With r²SCAN+rVV10, we obtain for the reaction O-H* + MoCl5 → O-MoCl4* + HCl at a full inhibitor layer of butanethiol (bound by BuSH + OH* → C4H9S* + H2O; 5.6 per nm²), less one molecule per cell, on Cu₂O(100) with bridging OH at an areal density of 5.6/nm², standing in for copper's native oxide (slab cell with a surface area of 1.43 nm²) a d_TS(H–Cl), reacting atoms of 1.35 Å, a d_TS(Mo–O), reacting atoms of 1.97 Å, a d_TS(O–H), reacting atoms of 1.75 Å and a d_TS(Mo–Cl), reacting atoms of 2.56 Å.
With r²SCAN+rVV10, we obtain for an adsorbed Mo monomer on S-modified Ru(0001) (¼ ML S) (remark: not checked against measurements; the added element's arrangement is assumed) a surface migration energy by the hopping mechanism, easiest direction of 0.943 eV.
Calculations on the P-N pair (P_{Si}–Nᵢ) in 4H-CSi (space group P6₃mc) (4H polytype, charge +1, spin 1/2, on the quasi-cubic site of Si, about C1 symmetry, nucleus: P with 4 C at 1.73 to 1.82 Å, part of the defect, 1.73 Å from the atom with the most spin) with HSE06 (remark: the isotropic part lacks core polarization) yield a weakest principal phosphorus-31 hyperfine coupling of -72.3 MHz, an intermediate-magnitude principal value of the ³¹P hyperfine tensor of -75.7 MHz and a strongest principal phosphorus-31 hyperfine coupling of -84.7 MHz.
With PBEsol ΔSCF on r²SCAN+rVV10 geometries, we obtain for an F atom (bonded to Si) of intact adsorbed SiF4 on bare W(110) slab (adsorbed at a surface density of 0.88 × 10¹⁴ per cm²) (remark: not checked against measurements; partly dissociated, with a bond stretched by over 18%; at best metastable, as a reacted form is lower) a F 1s BE shift (after adding the work function of the surface without adsorbates, reference: F attached to Si in SiF₄ vapor) of -3.92 eV.
With PBEsol, we obtain for antipolar orthorhombic (Pbca) Hf0.5Zr0.5O2 (clamped to the polar phase's (001) plane at -1% biaxial strain, in its own lowest orientation, one quasi-random Hf16Zr16O64 cell) (remark: not checked against measurements) a total energy difference with respect to the Pca2_1 ferroelectric film of -19.2 meV per formula unit.
With PBE0-D3(BJ) on r²SCAN+rVV10 geometries, we obtain for the reaction B-O + NH3 → B-NH2 + H-O of one molecule with one B-O bond in borophosphosilicate glass with a 3:2:14 molar ratio of boron to phosphorus to silicon (model composition Si₂₈B₆P₄O₇₅) (one site chosen for a low-lying TS, bond length 1.38 Å, attacked B neighbors: 3 O, leaving O neighbors: 1 B + 1 P, B–O–P angle: 140°) (remark: the glass is a bond-switching model) a calculated electronic gap of the cell at k = 0 before the gas molecule enters of 7.81 eV, a calculated Γ-point electronic gap of the cell in the initial state (molecule in place, not yet reacted) of 7.58 eV, a calculated HOMO–LUMO gap of the transition-state cell at Γ of 7.71 eV and a calculated zone-center band gap of the reacted supercell of 7.72 eV.
Calculations on 4H-SiC (P63mc) with Ge on 6.25% of the C sites (3.0×10²¹ cm⁻³) (periodic array of neutral dopants, site beside 4 Si (hexagonal), at the undoped r2SCAN lattice, site symmetry 3m, no spin-orbit coupling) with TASK on r²SCAN geometries (remark: not checked against measurements; another form is close in energy, and other methods may prefer it; the conduction band edge is ill-defined) yield a change in energy on doping of the lowest level arising from the conduction band edge splitting of -0.557 eV, a spectral weight of the lowest level formed by splitting of the conduction band edge E_c of 23 %, a shift of the second-lowest split CBM level upon doping of 0.151 eV and a spectral weight of the second-lowest CBM-derived level of 64 %.
With RPBE on rescaled r²SCAN cells, we obtain for am-Hf₄₁Si₁₁N₄₈ (non-spin-polarized DFT) (remark: not checked against measurements; a learned potential made the glass) a density (ρ) of 9.56 g/cm^3.
With r²SCAN, we obtain for substitutional La on the Ta site in amorphous TaN (mean of the per-site values) (remark: not checked against measurements; a learned potential made the glass) a substitutional formation energy referenced to bulk La and bulk Ta of 1.07 eV.
Calculations on SiHCl₃* → SiCl₃* + H* on Mo(110) with rev-vdW-DF2 (remark: not checked against measurements) yield a reaction energy relative to isolated adsorbed species, without coadsorbate interactions of -2.13 eV.
Calculations on N-site Ge (Ge_{N}) in beta-N₄Si₃ (space group P6₃/m) (charge -1, on the N site with 3 Si at 1.73 to 1.74 Å, atom: N with 3 Si at 1.69 to 1.77 Å, 2.8 Å from the defect) with r²SCAN yield a ground-state q_Bader(N) of -2.33 e and a defect-induced change in the Bader charge on nitrogen of 0.00 e.
Calculations on Au on Hf's site in monoclinic HfO2 (space group P21/c) (charge 0, spin 1/2, about C1 symmetry, nucleus: O with 1 Au at 1.98 Å and 2 Hf at 2.09 to 2.13 Å, 2.77 Å from the atom with the most spin) with HSE06 (remark: this charge is never the stable one) yield a ¹⁷O A-tensor eigenvalue of smallest magnitude of -2.24 MHz, an oxygen-17 hyperfine interaction tensor eigenvalue with the middle absolute value of -2.34 MHz, a ¹⁷O HFC principal value A_ii (greatest in magnitude) of -12.3 MHz and a core-polarisation term of the isotropic ¹⁷O HFCC of 2.57 MHz.
With HSE06 on r²SCAN geometries, we obtain for a Zn atom (neighbours O at 2.00, 2.02, 2.02, 2.08 and 2.25 Å; nearest metal Zn at 2.97 Å; 2.31 Å from the defect) at interstitial H (charge 0; as H on metal; nearest metals Zn at 1.7 Å, Zn at 2.3 Å, Ga at 2.9 Å, Ga at 3.2 Å and Ga at 3.3 Å) in amorphous oxide with a metal composition of In:Ga:Zn = 3:2:1 (remark: a learned potential made the glass; the structure isn't a minimum in HSE06; the isotropic part lacks core polarization; this form is never the stable one in HSE06) an isotropic value of the ⁶⁷Zn hyperfine A tensor of -10.0 MHz, a principal ⁶⁷Zn HFCC (smallest in magnitude) of -7.5 MHz, a principal value of A(⁶⁷Zn) with the second-largest magnitude of -11.1 MHz and a principal ⁶⁷Zn HFCC (largest in magnitude) of -11.4 MHz.
Calculations on gaseous SiCl(NH3) (name: amminechlorosilicon) with ωB97M-V//ωB97X-D3(BJ) yield a cation relaxation energy (E_relaxed − E_neutral geometry) of -0.15 eV.
Calculations on the TiI₄ adsorbate on the Si/Ti-terminated Ti₅Si₃(0001) facet with r²SCAN+rVV10//rev-vdW-DF2 (remark: the same calculation in rev-vdW-DF2 missed its lab check on binding energies; run without spin, with rev-vdW-DF2's change with spin added; the program warned about an electronic state; some starts fell apart, so it may be short-lived) yield a ΔG_ads (harmonic approximation, 200 °C, 10 Pa) of -2.34 eV, a ΔG_ads (harmonic approximation, 300 °C, 10 Pa) of -2.07 eV and a ΔG_ads (harmonic approximation, 400 °C, 10 Pa) of -1.79 eV.
Calculations on a metal with a share of the trapped electrons at interstitial H (charge -1; with two electrons trapped on metals) in amorphous Ga-Zn oxide (Ga:Zn = 1:5) with r²SCAN (remark: such values missed their lab check; a learned potential made the glass; some sites may ionize in a larger cell; most sites include a lasting rearrangement of the glass; most sites are probably less stable than at charge +1) yield a mean absolute ⁶⁷Zn quadrupolar coupling constant C_Q over 12 sites where that atom is Zn of 26.8 MHz, a ⁶⁷Zn C_Q magnitude (min of 12 Zn sites) of 15.4 MHz, a largest absolute ⁶⁷Zn quadrupole coupling constant C_Q among 12 sites occupied by Zn of 39.7 MHz, a spread (1 s.d.) in the absolute value of the nuclear quadrupole coupling constant C_Q of ⁶⁷Zn among 12 sites where the atom is zinc of 9.3 MHz, a size of the quadrupole coupling C_Q of ⁶⁷Zn (mean over the 3 sites where it's bonded to 2 O) of 39.2 MHz and a size of the quadrupole coupling C_Q of ⁶⁷Zn (mean over the 9 sites where it's bonded to 3 O) of 22.7 MHz.
Calculations on HCO adsorbed at the Si-terminated (011) face of MnP-structured RhSi, with axes b < a < c with rev-vdW-DF2 (remark: this method missed its lab check) yield an E_form (ref. CH₄(g), H₂O(g), H₂(g)) of 1.40 eV.
Calculations on S substituting for Cu at the (211) twin boundary in θ-CuAl2 (GB solute coverage = 1.36 atoms nm⁻²) with r²SCAN (remark: not checked against measurements; may include another fault beside the boundary) yield a segregation energy from the same sort of site in bulk CuAl₂ (negative if bound) at the most stable site of -0.89 eV.
With HSE06-D3(BJ)//r²SCAN+rVV10 with a ωB97M-V cluster correction, we obtain for the reaction H* + H* → H2(g) (recombinative desorption) at neighbouring atoms of two dimers in one row (Si-H and Sn-H) on (2×1) phase of H-covered Si(001) (lateral cell area of 2.36 nm²) (remark: r2SCAN+rVV10 missed its lab check on barriers) an activation energy E_a of 2.08 eV, a reverse activation energy from the adsorbed products of 0.28 eV and an overall barrier height, largest energy difference between any state and a later, higher one, counting desorption of 2.08 eV.
With transition-state theory on r²SCAN+rVV10, we obtain for the reaction O-H* + MoO2Cl2 → O-MoO2Cl* + HCl at a full inhibitor layer of (3-aminopropyl)triethoxysilane (bound by APTES + H* → SiC7H18NO2* + C2H6O; 1.4 per nm²), less one molecule per cell, on amorphous SiO2 with 4.1 OH per nm² (1.45 nm² cell, gas at 10 Pa) (remark: not checked against measurements; one patch of a glass that a learned potential made; the slab has a lower form; with estimated vibrations) a base-10 logarithm of the per-site net rate in s⁻¹ at 250 °C, assuming no competing reactions of -0.8, a base-10 logarithm of the per-site net rate in s⁻¹ at 400 °C, assuming no competing reactions of -0.8 and a base-10 logarithm of the per-site net rate in s⁻¹ at 550 °C, assuming no competing reactions of -0.8.
Calculations on a Ga atom (bonded to 4 O; 3.52 Å from the defect) at interstitial H (charge -1; as H on metal; nearest metals In at 1.7 Å, Ga at 2.8 Å, Ga at 3.5 Å and Zn at 3.7 Å) in a-InGaZnO₄ at a low density of 4.75 g/cm³ with LAK on r²SCAN geometries (remark: such values missed their lab check; a learned potential made the glass; usually not the lowest form at this charge) yield a C_Q (e²qQ/h) of ⁷¹Ga of -21.0 MHz.
Calculations on wurtzite Al₀.₆₇Sc₀.₃₃N alloyed with Lu at 16.7% of the cation sites (stress-free, single Al₂₄Sc₁₆Lu₈N₄₈ special quasirandom structure, lowest-barrier path found without constraints for polarization reversal in 48 formula units) with r²SCAN+rVV10 yield a V/N_cation at the transition state of 24.41 Å3, a saddle-point c/a ratio of 1.371 and a calculated E_g (at the transition state) of 2.0 eV.
With PBE0-D3(BJ)//ωB97X-D3(BJ), we obtain for the gas-phase dissociation AlOF → AlF + O (remark: not checked against measurements) a bond strength (BDE, 0 K) of 3.96 eV.
With PBEsol, we obtain for Ca hopping between interstitial positions in Si-I (path: the lowest for long-range travel, charge +2) (remark: the same calculation in r2SCAN missed its lab check) a lowest principal value of the elastic dipole difference, saddle point minus orientation-averaged ground state (positive = expansive) of -8.9 eV, an intermediate principal component of the activation elastic dipole, saddle point minus orientation-averaged ground state (positive if it expands the crystal) of 7.3 eV and a ΔP_max, largest principal elastic dipole of the transition state after subtracting the orientation-averaged ground-state dipole (positive for dilatation of the crystal) of 7.3 eV.